Calculated properties

| compound | symmetry | system | theory | remark | result |
|---|---|---|---|---|---|
| Co<sub>2</sub>PdNiGe<sub>4</sub> | Pm | +2% axial strain in the [010] direction | PET-OMat-S (machine-learned potential) | - | strain-induced change in total energy 0.850 meV/atom; uniaxial tensile stress (negative in compression) 0.956 GPa |
| HfZr<sub>3</sub>O<sub>8</sub> | Pmm2 | +1.2% axial strain in the [001] direction | PET-OMAD-S+D3(BJ) (machine-learned potential) | - | strain-induced change in total energy 1.552 meV/atom; uniaxial tensile stress (negative in compression) 3.623 GPa |
| Cd2AsI | R-3m | +2% biaxial strain in the (10-10) plane | PET-OMat-S (machine-learned potential) | - | strain-induced change in total energy 3.010 meV/atom; average in-plane stress (σ<sub>xx</sub> + σ<sub>yy</sub>)/2 (tensile > 0) 0.815 GPa |
| rock-salt titanium nitride | Fm-3m | +1.5% (001) biaxial strain | MEAM (force field) | - | strain-induced change in total energy 9.433 meV/atom; average in-plane stress (σ<sub>xx</sub> + σ<sub>yy</sub>)/2 (tensile > 0) 10.20 GPa |
| NiAs-type molybdenum mononitride | - | +2.25% biaxial strain parallel to (0001), zero out-of-plane strain | SevenNet-0 (machine-learned potential) | - | strain-induced change in total energy 22.07 meV/atom; average in-plane stress (σ<sub>xx</sub> + σ<sub>yy</sub>)/2 (tensile > 0) 14.94 GPa |
| BaSrZr<sub>2</sub>O<sub>6</sub> | P4/mmm | -4.5% (001) biaxial strain | rigid-ion Morse (force field) | - | strain-induced change in total energy 97.23 meV/atom; average in-plane stress (σ<sub>xx</sub> + σ<sub>yy</sub>)/2 (tensile > 0) -26.80 GPa |
| Cu<sub>2</sub>ScAlO<sub>4</sub> | C2/m | +1% strain along the [010] axis, no transverse cell relaxation | r2SCAN meta-GGA | - | strain-induced change in total energy 0.700 meV/atom; uniaxial tensile stress (negative in compression) 2.384 GPa |
| Ba<sub>3</sub>ZrTi<sub>2</sub>O<sub>9</sub> | Pmm2 | +2% axial strain in the [001] direction | DFT (PBEsol) | - | strain-induced change in total energy 2.159 meV/atom; uniaxial tensile stress (negative in compression) 2.634 GPa |
| Mn<sub>2</sub>FeZnC | P4/mmm | +1.6% strain along the [001] axis, no transverse cell relaxation | DFT (PBE) | doubtful | strain-induced change in total energy 3.156 meV/atom |
| tetragonal silver iodide | P4/nmm | +3% (001) biaxial strain | GFN1-xTB (tight binding) | doubtful: it relaxed to a cell whose proportions differ from the given one's by over 8% | strain-induced change in total energy 2.255 meV/atom; average in-plane stress (σ<sub>xx</sub> + σ<sub>yy</sub>)/2 (tensile > 0) 0.363 GPa |
| Ba<sub>2</sub>ZrPbO<sub>6</sub> | Fm-3m | +1.5% (111) biaxial strain | PET-OMat-S (machine-learned potential) | - | strain-induced change in total energy 5.047 meV/atom; average in-plane stress (σ<sub>xx</sub> + σ<sub>yy</sub>)/2 (tensile > 0) 3.385 GPa |
| RuCoNiSi<sub>6</sub> | P3m1 | +0.75% (0001) biaxial strain | MACE-MPA-0 (machine-learned potential) | - | strain-induced change in total energy 0.919 meV/atom; average in-plane stress (σ<sub>xx</sub> + σ<sub>yy</sub>)/2 (tensile > 0) 1.420 GPa |
| SnGeO<sub>4</sub> | Cmmm | +2% (001) biaxial strain | PBEsol+D3(BJ) | - | strain-induced change in total energy 8.135 meV/atom; average in-plane stress (σ<sub>xx</sub> + σ<sub>yy</sub>)/2 (tensile > 0) 5.694 GPa |
| TiF<sub>2</sub>Br<sub>2</sub> | Cmmm | +1.6% (010) biaxial strain | MACE-MPA-0+D3(BJ) (machine-learned potential) | - | strain-induced change in total energy 5.422 meV/atom; average in-plane stress (σ<sub>xx</sub> + σ<sub>yy</sub>)/2 (tensile > 0) 2.086 GPa |
| Zn<sub>7</sub>S<sub>6</sub>Se | Imm2 | -1.5% (001) biaxial strain | Stillinger-Weber (force field) | - | strain-induced change in total energy 3.248 meV/atom; average in-plane stress (σ<sub>xx</sub> + σ<sub>yy</sub>)/2 (tensile > 0) -1.776 GPa |
| rock-salt LaS | Fm-3m | +2% biaxial strain in the (001) plane | PET-OMat-S (machine-learned potential) | - | strain-induced change in total energy 11.98 meV/atom; average in-plane stress (σ<sub>xx</sub> + σ<sub>yy</sub>)/2 (tensile > 0) 3.596 GPa |